Computed values

When BeS2Zn (space group P-4m2) is calculated with PET-OMAD-S (machine-learned potential), the G_Hill is 45.90 GPa, the Hill-averaged Young's modulus is 116.5 GPa, the highest Γ-point phonon frequency of the simulation cell is 570.0 1/cm, the formation energy referenced to the F-43m phases of ZnS and BeS is 26.03 meV atom⁻¹, the VRH Poisson's ratio is 0.269 and the polycrystalline longitudinal sound velocity is 6.472 km/s.
We ran PBEsol on LuBS3 (space group R-3c) and found that its G_Hill is 28.26 GPa, its Hill-averaged Young's modulus is 75.13 GPa, its second-order elastic constant C11 is 132.7 GPa, its second-order elastic constant C12 is 65.82 GPa and its second-order elastic constant C13 is 54.91 GPa.
When HfS4Si (space group I4_1/amd) is calculated with MACE-MPA-0 (machine-learned potential), the G_Hill is 30.10 GPa, the Hill-averaged Young's modulus is 80.26 GPa, the second-order elastic constant C11 is 112.4 GPa, the second-order elastic constant C12 is 37.72 GPa, the second-order elastic constant C13 is 71.79 GPa and the second-order elastic constant C33 is 182.3 GPa.
We ran SevenNet-l3i5 (machine-learned potential) on AuInPdSn (space group P3m1) and found that its G_Hill is 15.46 GPa, its Hill-averaged Young's modulus is 43.58 GPa, its second-order elastic constant C11 is 93.44 GPa, its second-order elastic constant C12 is 76.13 GPa, its second-order elastic constant C13 is 65.45 GPa and its second-order elastic constant C33 is 127.0 GPa.
When MgO3Zn2 (space group P3m1) is calculated with PBEsol, the G_Hill is 41.04 GPa, the Hill-averaged Young's modulus is 112.0 GPa, the second-order elastic constant C11 is 214.2 GPa, the second-order elastic constant C12 is 109.8 GPa and the second-order elastic constant C13 is 90.85 GPa.
When rock-salt SbSc is calculated with PET-OMAD-S (machine-learned potential), the G_Hill is 36.36 GPa, the Hill-averaged Young's modulus is 92.57 GPa, the second-order elastic constant C11 is 166.9 GPa, the second-order elastic constant C12 is 18.55 GPa, the second-order elastic constant C44 is 21.57 GPa and the VRH Poisson's ratio is 0.273.
We ran PBEsol on antiperovskite Sr3NSb (space group Pm-3m) (+2.4% biaxial strain in the (111) plane) and found that its G_Hill is 38.10 GPa, its Hill-averaged Young's modulus is 88.28 GPa, its E_strain is 10.46 meV atom⁻¹, its avg. in-plane stress (+ = tension) is 2.539 GPa and its VRH Poisson's ratio is 0.159.
We ran PBEsol on AgBr2K (space group P4/mmm) and found that its G_Hill is 9.98 GPa, its Hill-averaged Young's modulus is 26.76 GPa, its highest Γ-point phonon frequency of the simulation cell is 199.3 1/cm, its VRH Poisson's ratio is 0.341, its polycrystalline longitudinal sound velocity is 3.014 km/s and its aggregate shear-wave velocity VS is 1.480 km/s.